{"compound": "Mg3HgS4", "space_group": "P-43m", "method": "PET-OMAD-S (machine-learned potential)", "cell volume per atom [Å³/atom]": 23.1}
{"compound": "Rh3K3TeSe5", "space_group": "Cm", "method": "PET-OMat-S (machine-learned potential)", "cell volume per atom [Å³/atom]": 24.3}
{"compound": "PbGa2CdAs4", "space_group": "I-42m", "method": "r²SCAN", "cell volume per atom [Å³/atom]": 26.2}
{"compound": "Ga2AlP2Sb", "space_group": "P3m1", "system": "at 1.5 GPa", "method": "r²SCAN", "cell volume per atom [Å³/atom]": 22.5}